First-principles data

r2SCAN+rVV10 run on amorphous SiO2 surface with OH at an areal density of 4.1 nm⁻², O atom (in CO2; bonded to C, and to Si of the surface; accepting an H bond from O) of reacted CO2 (inserted into a surface Si-O bond), areal coverage of 0.69 per square nanometer (remark: one small patch, and a learned potential made the glass; the surface is metastable, as it has a lower form; other products may be lower) finished: bond length O-C = 1.35 Å, bond length O-Si (to the surface) = 1.68 Å, hydrogen-bond length from H to its acceptor (accepted from O) = 1.98 Å, height above the adsorbate-free surface's top heavy atom = -1.0 Å